compound  space group  system  theory  ²⁷Al quadrupolar coupling constant [MHz]  quadrupolar asymmetry parameter ηQ  net spin within the atom's Voronoi cell [electrons]  integrated s spin density inside the atomic PAW sphere [electrons]  Np↑ − Np↓ in the atom's PAW sphere [electrons]  d-orbital spin population in the atom's PAW sphere [electrons]
α-Al2O3  R-3c  Ga on Al's site next to Ga on Al's site, charge +1, spin 1/2, about C1 symmetry, nucleus: Al with 6 O at 1.84 to 1.96 Å, 1.91 Å from the atom with the most spin  HSE  -2.61  0.87  -0.005  -0.002  -0.004  -0.001
wurtzite aluminium nitride  -  N vacancy defect neighboring a Mg atom occupying an Al lattice site, charge +1, spin 1/2, about Cs symmetry, nucleus: Al with 3 N at 1.82 to 1.83 Å, 3.6 Å from the atom with the most spin  HSE  28.4  0.03  0.098  -0.001  0.007  0.005